First-principles data

GaPd3Zr2Sb (space group R3m) by r²SCAN → formation energy from the elements -0.71 eV/atom